Computed values

| Crystal | Case | Theory | Remark | Net Sc growth per cycle (200 °C) [atoms/nm²] | Net Sc growth per cycle (300 °C) [atoms/nm²] |
|---|---|---|---|---|---|
| thermal ALD of ScSi on Sc/Si-terminated ScSi(010) (axes c < a < b) from ScCp3, then Si3H8 | doses: 10 Pa for 2 s then 100 Pa for 10 s, with 5 s purges | a mean-field microkinetic model on rev-vdW-DF2 (worse than guessing on published processes) | this model missed its lab check; the model has no silicide that is richer in Si; the precursor already loosens a ligand as it lands; the model has no sink for the precursor's carbon, so any that stays limits growth; no growth of ScSi, with solid SiC favoured; that may be false, as this functional puts deposition too far uphill | 0.00 | 0.00 |